First-principles data

According to RPBE on rescaled r2SCAN geometries, an unsupported 1.71-nm-thick nanosheet with (0001) faces, made of hexagonal Ru (ruthenium metal) [P63/mmc] (8 atomic layers thick, top surface covered by an ordered fluorine overlayer at 7.9 atoms nm⁻²) has an electronic density of states D(E_F) per atom of the conducting material of 0.998 states/(eV atom).